Crystal	Symmetry	Functional	Result
BaPr3O4N	Cmc21	GGA-PBE	atomic volume 18.3 A^3/atom
MgMnN2	R-3m	r2SCAN meta-GGA	atomic volume 9.0 A^3/atom
MnAuZn	Pnma	r2SCAN meta-GGA	largest local moment 4.09 Bohr magnetons; saturation magnetization 1.05 T; absolute spin polarisation at the Fermi level 9 %; min(E_non-FM) − EFM 22.3 meV per magnetic atom
NaRhGeO4	P4122	the RPA on the volume (on PBEsol's orbitals)	V_RPA 11.34 A^3/atom